Calculated properties

formula, space group, case, functional, ΔE_RPA(top − best non-top site) for CO [eV]
Zr₃Pt₂C₂(0001), R3̄m, sites: 2, the study of adsorption in the RPA (on RPBE's orbitals and structures), 0.42